Simulation summary

| formula | space group | theory | magnetic moment per atom [μ_B/atom] |
|---|---|---|---|
| Bi₄GeTe₇ | P3̄m1, No. 164 | HSE06+D3 | 0.0 |
| Al₅CuS₈ thiospinel | - | r2SCAN | 0.0 |